Calculated properties

CH₃CCCCH₂ adsorbed on the Al/Rh-terminated RhAl(110) surface by r2SCAN+rVV10//rev-vdW-DF2 (remark: the same calculation in rev-vdW-DF2 missed its lab check) => formation energy (against CH4(g) and H2(g)) 6.42 eV
F on O's site in amorphous In-Ga oxide (In:Ga = 1:2), at an O site originally bonded to Ga at 1.82 Å, In at 2.10 Å, In at 2.21 Å, Fermi level at the conduction band minimum, against ½F2 and ½O2 by DD-PBE0 (remark: a learned potential made the glass; not checked against measurements; one site in one model) => formation energy (charge +1) -0.42 eV
CH₃CH(CH₃)NH adsorbed on the Ni/Si-terminated NiSi(111) surface by RPBE//rev-vdW-DF2 (remark: the same calculation in rev-vdW-DF2 missed its lab check) => formation energy (against CH4(g), NH3(g) and H2(g)) 1.97 eV
SiC adspecies on the Si-terminated (011) surface of PtSi (cell axes b < a < c) by optB88-vdW//rev-vdW-DF2 (remark: the same calculation in rev-vdW-DF2 missed its lab check) => formation energy (against CH4(g), SiH4(g) and H2(g)) 2.67 eV
interstitial O₂ in a-InGaZnO with In:Ga:Zn = 3:1:1, void-adjacent site where it sits as triplet O₂ in charge state 0, neither O bonded to a metal, E_F at the CBM, relative to O₂ gas by DD-PBE0 (remark: a learned potential made the glass; not checked against measurements, and a related check on crystals missed; without dispersion; one site in one model) => formation energy (charge 0) 0.78 eV, formation energy (charge -1) 0.41 eV, formation energy (charge -2) 0.10 eV
CH₃C(C)CH₂* on Ru(101̄1) by optB88-vdW//rev-vdW-DF2 (remark: the same calculation in rev-vdW-DF2 missed its lab check) => formation energy (against CH4(g) and H2(g)) 2.41 eV
N on O's site in amorphous InGaZnO4 of low density (5.53 g/cm³), at an O site originally bonded to Zn at 1.98 Å, In at 2.15 Å, In at 2.40 Å, In at 2.40 Å, Fermi level at the conduction band minimum, against ½N2 and ½O2 by DD-PBE0 (remark: a learned potential made the glass; not checked against measurements, and a related check on crystals missed; a single hole may be bound too weakly; one site in one model) => formation energy (charge 0) 4.62 eV
OH adsorbed on Si/Ti-terminated C54-TiSi2(131) (axes a < b < c) by RPBE//rev-vdW-DF2 (remark: the same calculation in rev-vdW-DF2 missed its lab check) => formation energy (against H2O(g) and H2(g)) -1.18 eV
Al(N(CH3)2)2Cp adsorbed on Al-terminated γ-TiAl(110) by optB88-vdW//rev-vdW-DF2 (remark: the same calculation in rev-vdW-DF2 missed its lab check) => formation energy (against Al(N(CH3)2)2Cp(g)) -2.67 eV, formation energy (against Al(s), CH4(g), NH3(g) and H2(g)) 6.24 eV
surface-bound SiCl on silicon-terminated tetragonal MoSi₂(112) by r2SCAN+rVV10//rev-vdW-DF2 (remark: the same calculation in rev-vdW-DF2 missed its lab check; the surface itself rearranges) => formation energy (against SiH4(g), HCl(g) and H2(g)) -1.13 eV
cyclo[C(CH3)CH2CH2CH2CH2] adsorbed on Rh(111) by RPBE//rev-vdW-DF2 (remark: the same calculation in rev-vdW-DF2 missed its lab check; some starts fell apart, so it may be short-lived) => formation energy (against CH4(g) and H2(g)) 6.23 eV
CH₂NH₂ adsorbed on the Al/Ir-terminated IrAl(110) surface by r2SCAN+rVV10//rev-vdW-DF2 (remark: the same calculation in rev-vdW-DF2 missed its lab check) => formation energy (against CH4(g), NH3(g) and H2(g)) 0.37 eV